Computed values

Formula  System  Functional  ²⁷Al C_Q [MHz]  Voronoi spin population of the atom [electrons]
aluminum nitride  Sc–B defect pair (Sc_Al–B_Al), charge -1, spin 1/2, about C1 symmetry, nucleus: Al with 4 N at 1.90 to 1.94 Å, 2.84 Å from the atom with the most spin  DD-PBE0 on HSE06 geometries  -2.03  0.122